Computed values

With HSE12s, we obtain for a sulfur atom occupying a nitrogen lattice site in hexagonal Ba₃FeN₃ (P6₃/m) (on 1 of 12 sublattice sites) a cell spin magnetic moment of 0.973 μ_B.
With PBEsol, we obtain for monoclinic AgCu₇ (P2/m) a density of states within about 0.4 eV of the Fermi energy of 0.295 states/eV per atom.
Calculations on a neutral Au-on-Ag antisite in AuAg (P-3m1) (36-atom cell, Au-rich) with r2SCAN yield a formation energy of -0.15 eV.
Calculations on rhombohedral Cd₄Al₃GaAs₄S₄ (R3m) with r2SCAN yield a CBM effective mass of 0.13 m₀.
With PBEsol, we obtain for monoclinic NiCu₂Sn₄ (C2/m) a ΔE_f of -0.12 eV per atom.
With DSH, we obtain for CuNbO3 (P-1) a theoretical width of the largest electronic gap close to E_F of 2.950 eV and a theoretical highest occupied to lowest unoccupied eigenvalue gap of 2.950 eV. Experimentally, CuNbO3 (C2/m) has a band gap of 2.0 eV (approximate value).
Calculations on CaNi2Cu4 (I4/mmm) with r2SCAN yield a density of states within about 0.2 eV of the Fermi energy of 0.542 states/eV per atom.
With r2SCAN, we obtain for a (001)-oriented orthorhombic Al₂VO₅ surface (Cmcm) (9.6 Å thin film) a surface formation energy of 0.99 J/m2.
With PET-MAD-S 1.6 (machine-learned potential), we obtain for IrRhZnSi (F-43m) a ΔE_f of -0.63 eV per atom.
Calculations on trigonal GeTe₂ (P-3m1) with LDA yield a density of states within about 0.4 eV of the Fermi energy of 0.559 states/eV per atom.
Calculations on the (311) surface of L12 Pt3In (Pm-3m) (7.2 Å film) with HISS yield a density of states within about 0.2 eV of the Fermi energy of 0.436 states/eV per atom.
With SOGGA, we obtain for a potassium atom occupying a strontium lattice site in orthorhombic SrCu₂O₃ (Cmmm) (on 1 of 9 sublattice sites) a density of states within about 0.4 eV of the Fermi energy of 0.305 states/eV per atom.
With r2SCAN+rVV10, we obtain for a silver atom occupying an iron lattice site in rhombohedral BiFeO₃ (R3c) (on 1 of 8 sublattice sites) a cell spin magnetic moment of 3 μ_B and a largest atomic spin magnetic moment of 3.878 μ_B.
With r2SCAN, we obtain for a tin atom occupying a titanium lattice site in corundum-type Ti₂O₃ (on 1 of 16 sublattice sites) an a of 5.158 angstrom, a lattice parameter c of 13.75 angstrom, an average distance from the dopant site to its 6 nearest neighbors of 2.297 angstrom and a volume change per atom of 2.368 %.
Calculations on HfPd8Al2 (Immm) with r2SCAN yield an a of 4.024 angstrom, a b-axis lattice constant of 6.876 angstrom and a lattice parameter c of 12.25 angstrom.
Calculations on a (100)-oriented tetragonal V₂Pd surface (P4/nmm) (4.4 Å thin film) with r2SCAN yield a WF of 4.05 eV.